| compound | symmetry | case | method | remark | result |
|---|---|---|---|---|---|
| SiH2I adsorbed on Si-terminated NbSi2(10-12) precovered with 16.3 F per nm² | - | 1.53 nm² cell | rev-vdW-DF2 | this method missed its lab check on clean surfaces; the surface itself rearranges; the layer rearranges into a higher form than its reference, and a lower one may exist; an adsorbed state may be short-lived; the layer has a lower arrangement that the search missed; may include a further rebuilding of the surface | formation energy w.r.t. SiH4(g) + HI(g) + H2(g) -0.33 eV |
| Ir(111) (clean surface) | - | ordered monolayer of the thiol C12H23F3S (R-SH → RS* + ½ H2, R = 12,12,12-trifluorododecyl), packing density 3.93 molecules/nm², 1 per supercell | optB88-vdW on rev-vdW-DF2 geometries | not checked against measurements; noisy by about 0.05 eV | work function of the unfunctionalized surface 5.76 eV |
| wet-etch reaction in which aqueous OH⁻ breaks the Si-Si bond of silicon modeled as a SiH2F-SiH3 cluster | - | extra explicit waters: 3, etchant: 1 M, mechanism: associative | DLPNO-CCSD(T)/CBS//B3LYP-D4 plus ωB97M-V/SMD solvation | this method missed its lab check; the change with temperature is unreliable; rough, as its top isn't a saddle | log10 of the per-bond transition state theory rate in s⁻¹ at 80 °C in 1 M etchant 6.5 |
| polar o-ZrO2 co-doped on the cation sublattice with Sc (6.25%) and V (6.25%) | - | zero stress, single Zr28Sc2V2O64 SQS cell, homogeneous polarization switching with polar and spacer layers interchanged | HSE06 on r²SCAN+rVV10 geometries | - | calculated band gap (at the transition state) 3.5 eV |
| 4H-SiC | - | Si vacancy paired with B substituting for C, on the hexagonal site of Si and the quasi-cubic site of C, magnetic moment 1 μB at charge +2 and 0 μB at charge +1, metastable configuration at charge +1 | HISS | it has rearranged away from the named sites; a lower state was found; one charge is never the lowest (negative U); the same atoms are lower as another defect; such barriers missed their lab check, and real ones can be far lower | ΔEb for electron capture, q = +2 (classical, from potential energy curves along the configuration coordinate) 1.52 eV; nonradiative electron capture barrier in the Marcus approximation, charge state +2 before capture 1.33 eV |
| bare GaAs(110) surface | - | reaction H2S → SH* + H* (dissociative adsorption), 1.35 nm² slab cell | RPBE//r²SCAN+rVV10 | r2SCAN+rVV10 missed its lab check on barriers | Ea (relative to the adsorbed state) 0.95 eV; ETS relative to separated reactants 0.71 eV; backward reaction barrier 1.03 eV |
| elementary step cyclo[CH2CH2CH2CH2CH]_ads → cyclo[CH2CH2CH2CHCH]_ads + H_ads at the Al-terminated NiAl(100) surface | - | - | RPBE//rev-vdW-DF2 | not checked against measurements | ΔrE for separately adsorbed species -0.27 eV |
| gaseous NF2Br | - | name: bromodifluoroamine | G0W0@ωB97X-D3(BJ)//ωB97X-D3(BJ) | - | binding energy of occupied level 1 counted down from the HOMO, degenerate levels counted once 11.6 eV; binding energy of occupied level 2 counted down from the HOMO, degenerate levels counted once 12.0 eV; binding energy of occupied level 3 counted down from the HOMO, degenerate levels counted once 12.5 eV; binding energy of occupied level 4 counted down from the HOMO, degenerate levels counted once 15.8 eV; binding energy of occupied level 5 counted down from the HOMO, degenerate levels counted once 15.8 eV; binding energy of occupied level 6 counted down from the HOMO, degenerate levels counted once 16.5 eV |
| H_Rh defect 4.3 Å beneath the Al/Rh-terminated (110) surface of RhAl | - | H sitting off-center within the vacancy, E_f of the vacancy included | r²SCAN+rVV10 on rescaled rev-vdW-DF2 geometries | the same calculation in rev-vdW-DF2 missed its lab check on pure metals | E_f(H_Rh) with μ_H = ½ E(H2, g) and μ_Rh from bulk Rh 2.89 eV |
| monoclinic HfO2 | No. 14 | O vacancy paired with Si substituting for Hf, 3-fold Hf-coordinated O site, mean distance 2.08 Å, total magnetic moment 1 μB for q = +1 and 0 μB for q = 0, metastable configuration for q = +1 | DD-r²SCAN | one charge is never the lowest (negative U); such values missed their lab check | relaxation energy in charge state +1, from the equilibrium geometry of charge state 0 1.53 eV; Huang–Rhys factor in charge state +1, starting from the geometry of charge state 0 46; energy of the effective phonon mode at charge +1, 1D configuration coordinate for the +1/0 transition 29 meV; relaxation energy in charge state 0, from the equilibrium geometry of charge state +1 1.53 eV; Huang–Rhys factor in charge state 0, starting from the geometry of charge state +1 40; energy of the effective phonon mode at charge 0, 1D configuration coordinate for the +1/0 transition 34 meV |
| gaseous Mo(vtms)(CO)4 | - | name: tetracarbonyl(vinyltrimethylsilane)molybdenum | binary-encounter-Bethe (BEB) theory on Hartree-Fock orbitals with an ωB97M-V threshold | not checked against measurements; a structure keeps a stray imaginary mode | total electron impact ionisation cross-section at 8 eV 0.121 Å²; total electron impact ionisation cross-section at 10 eV 1.07 Å²; total electron impact ionisation cross-section at 12 eV 2.17 Å²; total electron impact ionisation cross-section at 15 eV 4.30 Å²; total electron impact ionisation cross-section at 20 eV 9.98 Å²; total electron impact ionisation cross-section at 30 eV 19.9 Å² |
| MoC | No. 187 | interstitial Na diffusion | RPBE on r²SCAN geometries | not checked against measurements | in-plane migration barrier, (001) plane 0.65 eV; 3D migration barrier 1.34 eV; solution energy at the highest saddle point, relative to bulk Na 11.34 eV |
| bare 2×2 adatom–rest-atom reconstructed (111) face of Si | - | C atom (bonded to 3 H and Si; C-Si 1.87 Å) of intact adsorbed SiMe3(NMe2), 0.65 nm⁻² coverage | HSE06 ΔSCF on r²SCAN+rVV10 geometries | its lab check passed, but had no case like this; the real surface's full reconstruction is left out | C 1s core ionization energy (relative to the vacuum level of the surface with no adsorbate, calibrated using one experimental peak) 290.58 eV |
| HfZrO4 | No. 7 | Zr vacancy paired with W substituting for Hf, polar orthorhombic phase, Hf and Zr in alternate (001) planes, charge -3, spin 1/2, about C1 symmetry, nucleus: Zr with 7 O at 2.04 to 2.25 Å, 3.47 Å from the atom with the most spin | DD-PBE0 on HSE06 geometries | hardly checked against measurements for such a metal; the isotropic part is numerically unsure by about 3 MHz; the isotropic part lacks core polarization | isotropic ⁹¹Zr HFCC -13.8 MHz |
| gallium and lutetium co-doped zinc blende AlN, 12.5 at.% Ga and 12.5 at.% Lu on the cation sublattice | - | zero pressure, one Al36Ga6Lu6N48 SQS | r²SCAN+rVV10 | not checked against measurements | energy relative to the wurtzite-type (B4) structure 48.8 meV per formula unit |
| bare Ag(111) | - | ordered monolayer of the phosphonic acid C11H26NO3P (R-PO(OH)2 → RPO3H* + ½ H2, R = 11-aminoundecyl), 3.47 molecules per nm², 1 per cell | r²SCAN+rVV10 on rev-vdW-DF2 geometries | not checked against measurements | reaction energy per molecule relative to the uncoated surface and gas-phase molecules (negative = favorable) -2.27 eV; work function of the unfunctionalized surface 4.56 eV |
| quartz (SiO2) | No. 154 | Zr substituting for Si paired with C substituting for O, charge +1, spin 1/2, about C1 symmetry, nucleus: Zr with 5 O at 1.89 to 2.58 Å and 1 C at 2.13 Å, part of the defect, 2.13 Å from the atom with the most spin | PBEsol on HSE06 geometries | a lower, rearranged state exists | quadrupole interaction constant eQV_zz/h for zirconium-91 23.9 MHz; N↑ − N↓ in the atom's Voronoi cell 0.089 electrons |
| bare monoclinic ZrO2(-111) | - | ordered monolayer of the carboxylic acid C13H10O2 (R-COOH → RCOO* + H*, R = biphenyl-4-yl, H* on a surface anion) | BEEF-vdW on rev-vdW-DF2 geometries | not checked against measurements; a small difference, which magnifies errors | grafting energy per additional molecule between grafting densities of 2.25 and 4.51 nm⁻² (negative = favourable) -1.6 eV |
| reaction ZrHCp2Cl* + H* → ZrCp2Cl* + H2* on Al-terminated D023-ZrAl3(110) | - | - | harmonic transition-state theory on optB88-vdW//rev-vdW-DF2 | the same calculation in rev-vdW-DF2 missed its lab check on barriers | log10 of the forward rate coefficient in s⁻¹ per surface site at 200 °C, for unit coverages of the reactants 1.1; log10 of the forward rate coefficient in s⁻¹ per surface site at 300 °C, for unit coverages of the reactants 3.2; log10 of the forward rate coefficient in s⁻¹ per surface site at 400 °C, for unit coverages of the reactants 4.7; 300 °C reverse rate constant per site at unit coverages, log10(k/s⁻¹) 5.7 |
| bare C54-phase TiSi2(001) | - | Cl atom (bonded to Ti of the surface; Cl-surface Ti 2.31 Å; one of 2 alike) of reacted GeCl4 (split into Ge (on Si) and 4 × Cl (on Ti)), 0.64 nm⁻² coverage | r²SCAN+rVV10 | the thin slab distorts; the surface is metastable, as it has a lower form; other products may be lower | height h above the top non-H atom of the adsorbate-free slab 2.3 Å |
| amorphous indium-gallium oxide (1:1 In:Ga) | - | O atom (bonded to 3 In; 2.64 Å from the defect) at an O vacancy holding one H (charge -1; as H on metal; the missing O was bonded to 4 In; nearest metals In at 2.0 Å, In at 2.1 Å, In at 2.3 Å, In at 2.4 Å and In at 3.8 Å) | LAK on r²SCAN geometries | such values missed their lab check; a learned potential made the glass; it may ionize in a larger cell; metals trap two of the electrons, and in HSE06 such forms are almost never as stable as charge +1 | C_Q(¹⁷O) 2.68 MHz |
| amorphous gallium-zinc oxide (1:1 Ga:Zn) | - | O atom (neighbours Ga at 1.87 Å (which has 4 O), Ga at 1.88 Å (3 O), Ga at 1.91 Å (4 O); 3.26 Å from the defect) at an O vacancy holding one H (charge 0; as H on metal; the missing O was bonded to 1 Ga and 2 Zn; nearest metals Zn at 1.6 Å, Ga at 1.9 Å, Zn at 1.9 Å, Ga at 3.3 Å and Ga at 3.4 Å) | LAK on r²SCAN geometries | not checked against measurements; a learned potential made the glass; this form is never the stable one in HSE06 | A_iso(¹⁷O) -121 MHz; ¹⁷O hyperfine principal value (smallest in magnitude) -109 MHz; principal ¹⁷O hyperfine coupling constant of intermediate magnitude -110 MHz; ¹⁷O hyperfine principal value (largest in magnitude) -145 MHz |
| initially bare TiN(100), then modified (N replaced by 3 Cl: 1.4 per nm²) | - | recoil ejection of TiCl from the surface, kick along the outward normal to the group TiCl as a whole with ligands that it shared with its neighbours, which has 4 Ti-N and 3 Cl-Ti bonds to the surface and whose Ti lies 2.53 Å below the highest atom, 0.71 nm² cell at 0 K, one trajectory after a recoil of 9.946 eV | r²SCAN molecular dynamics | - | PE gain (t = 100.04 fs) 5.01 eV; PE gain (t = 118.9 fs) 5.35 eV; PE gain (t = 135.15 fs) 5.51 eV; PE gain (t = 154.79 fs) 6.46 eV; PE gain (t = 180.05 fs) 7.13 eV |
| bare (111) slab of bixbyite-phase Y2O3 | - | C atom (in CH3O; bonded to 3 H and O) of reacted MeOH (split into CH3O (on Y) and H (on O)), 0.52 nm⁻² coverage | r²SCAN+rVV10 | other products may be lower | smallest bond length d(C–H) 1.10 Å; longest C–H bond 1.11 Å; bonded C–O distance 1.40 Å; height h above the top non-H atom of the adsorbate-free slab 1.4 Å |
| amorphous 2:1:3 indium-gallium-zinc oxide | - | In atom (bonded to 5 O; 3.95 Å from the defect) at an O vacancy (charge +2; the missing O was bonded to 3 In and 1 Zn; nearest metals In at 2.3 Å, In at 2.3 Å, In at 2.4 Å, Zn at 2.8 Å and Zn at 3.3 Å) | r2SCAN | such values missed their lab check, which had only other elements; a learned potential made the glass | ¹¹⁵In nuclear quadrupole coupling constant (C_Q) 161 MHz; EFG asymmetry parameter η 0.33 |
| single W adatom on Cu(100) with 0.25 ML Ti substituted into the top layer | - | - | PBEsol | the adatom is metastable, as it's lower once it enters or rearranges the surface; the added element's arrangement is assumed | adatom–Ti bond length (shortest) at the most stable site 2.22 Å; zad − z_top(clean) at the lowest-energy site 1.30 Å; net atomic charge from Bader analysis at the most stable site -0.08 e; adatom spin moment magnitude (Hirshfeld) at the preferred adsorption site 0.04 μB |
| MgO | Fm-3m | S on O's site, charge +3, spin 1/2, about C1 symmetry, nucleus: S with 1 O at 1.69 Å and 6 Mg at 2.20 to 2.74 Å, part of the defect and with the most spin | r²SCAN on HSE06 geometries | this charge is never the stable one; the sign means little, as η is near 1 | CQ(³³S) -50.9 MHz |
| aqueous reaction of HF with SiF3–NHSiH3 (a molecular model of silicon nitride) to cleave the Si–N linkage | - | extra explicit waters: 2, etchant: 1 M, mechanism: associative | LC-ωPBE-D3(BJ)/SMD//B3LYP-D4 | this method missed its lab check; the change with temperature is unreliable; rough, as its top isn't a saddle; ωB97M-V's Si-N barriers are far below those from measured etch rates | log10 of the per-bond transition state theory rate in s⁻¹ at 80 °C in 1 M etchant 5.9 |
| 180° domain wall on (110) in polar orthorhombic (Pca21) Hf0.75Zr0.25O2 | - | a twin that exchanges a and b, by the operation (b,-a,-c), cations ordered with one Zr in each 12-atom cell | PBEsol | not checked against measurements; the cell's two walls differ | domain wall formation energy (DWE) 513.8 mJ/m²; coherent domain-wall motion barrier per step, with O kept in its cation tetrahedron 96.7 mJ/m² |
| H diffusion along the Σ13 (31-40)[0001] symmetric tilt grain boundary in hcp Ru | - | - | RPBE | the same calculation in r2SCAN missed its lab check | relative energy of substitutional H, referenced to the most stable H state there 1.03 eV; energy of the H interstitial relative to the lowest-energy H configuration there 0.00 eV |
| alpha-quartz GeO2 | P3121 | Si on Ge's site, charge 0, C2 symmetry, local vibrational mode: the 5th highest of 10, in a phonon gap | r2SCAN | - | modal KE fraction (nearby Ge, 2nd highest value of 4) 0.04; fractional contribution of a nearby germanium atom to the kinetic energy of the mode (3rd highest of 4 such contributions) 0.04; normalized kinetic energy distribution (KED) weight of the Ge atom contributing 4th most to the mode out of 4 nearby 0.02; angle between the c axis and the displacement of the defect Si atom 87 deg |
| O vacancy with 2 N in place of 2 O beside it near the interface of monoclinic HfO2(001) on amorphous SiO2 | - | at a depth of 0.7 Å in monoclinic HfO2 from interface 1 | HSE06 | one site in one model; not checked against measurements | passivation reaction energy (negative if exothermic) exchanging atoms with N2 molecules and O2 molecules (Fermi level at mid-gap of monoclinic HfO2) 7.61 eV |